Simulation summary

clean W(110) surface, surface W atom (bonded to 10 W, and to 2 O of the adsorbate; 0.1 Å above the adsorbate-free surface's top heavy atom) beside reacted RuO4 (split into Ru (on W) and 4 × O (on W)), at a coverage of 0.88/nm²
functional: PBEsol ΔSCF on r²SCAN+rVV10 geometries
remark: its lab check passed, but had no case like this; other products may be lower
W 4f7/2 BE (vs. EF, one-point calibration to experiment): 31.60 eV
W 4f7/2 BE shift from the substrate signal: 0.21 eV